When CuF3 (copper trifluoride) (space group P6_322, #182) (-3% biaxial strain in the (10-10) plane, other dimensions held) is calculated with BLYP+D3(BJ) (remark: without LO-TO splitting), the highest-frequency Γ mode without LO–TO splitting is 525 cm-1.

When HgZn2Se3 (space group I2_12_12_1, #24) is calculated with hybrid DFT (HSE06), the volume is 22.5 Å³/atom.